Computed values

formula  space group  functional  dimensionless Fröhlich hole–phonon coupling constant  hole-polaron binding energy Eb [meV]  mean polar LO phonon energy [meV]
Cs3As2Cl9  P-3m1  r²SCAN+rVV10 and r²SCAN  4.98  149  28